C14 Laves phase NbFe2 was studied in DFT-r2SCAN, where its bulk modulus K equals 174 GPa.
Within r2SCAN+rVV10, LiAl(NH2)4 (space group P21/c) is found to have a bulk modulus K of 16 GPa.
Er3Pd7P4 (space group C2/m) was studied in DFT-r2SCAN, where its bulk modulus K equals 148 GPa.
Within r2SCAN+rVV10, K2Sr3Br8 (space group C2/m) is found to have a bulk modulus K of 15 GPa.
AgSiP (space group R3m) was studied in DFT-r2SCAN, where its bulk modulus K equals 74 GPa.
Within DFT-r2SCAN, LaNiCuGaSn (space group P4/nmm) is found to have a bulk modulus K of 97 GPa.
Hf2Ni2Zn3 (space group C2/m) was studied in DFT-r2SCAN, where its bulk modulus K equals 144 GPa.
Zr4TaRu5 (space group P4/mmm) was studied in DFT-r2SCAN, where its bulk modulus K equals 205 GPa.